PBEsol gives monoclinic MnFe$_{4}$Co$_{3}$ (Pm) (-1% axial strain in the [001] direction) a magnetization M of 2.15 μ_B/atom.

PBE predicts that trigonal PbVNAs (P3m1) has a magnetization M of 0.27 μ_B/atom.